{"formula": "AgSn3Se4", "sg": "Cmmm, #65", "xc": "r2SCAN+rVV10", "shortest Ag–Se bond length [Å]": 2.86, "shortest Sn–Se bond length [Å]": 2.91}
{"formula": "LaAg2Zn9", "sg": "R-3m, #166", "xc": "r²SCAN", "partial DOS of La 5d states at EF per eV and La atom": 0.69, "partial DOS of La 4f states at EF per eV and La atom": 0.075, "partial DOS of Ag 4d states at EF per eV and Ag atom": 0.043, "partial DOS of Zn 3d states at EF per eV and Zn atom": 0.006}
{"formula": "La2Zn7Ga", "sg": "P-4m2, #115", "xc": "r²SCAN", "Im ε_inter at ħω = 0.5 eV": 69, "Im ε_inter at ħω = 0.75 eV": 41, "Im ε_inter at ħω = 1 eV": 27, "Im ε_inter at ħω = 1.25 eV": 25, "Im ε_inter at ħω = 1.5 eV": 20, "Im ε_inter at ħω = 2 eV": 18}
{"formula": "Mg2CuZn3", "sg": "P6_3/mmc, #194", "xc": "r²SCAN", "width of the hyperbolic region [eV]": 0.00, "mean ε2 over 800–2500 nm (interband only, no Drude term)": 48}